Computed values

Task: estimate the DFT-PBE result for Ba2CrCuF8 (Fmmm) (+1.5% biaxial (100) strain at constant perpendicular cell length).
Answer: highest spin moment of any atom 3.450 Bohr magnetons, strain energy Es 2.170 meV atom⁻¹ and ⟨σ∥⟩ (tension positive) 1.780 GPa

Q: What does revPBE give for a 2D slab of Cl6FeV?
A: The highest spin moment of any atom is 3.830 Bohr magnetons.

Task: estimate the PBE0 result for LiFeHfO4 (I-4m2).
Answer: highest spin moment of any atom 4.157 Bohr magnetons

Task: estimate the PBE+U result for Eu2InNi2 (P4/mbm).
Answer: highest spin moment of any atom 6.730 Bohr magnetons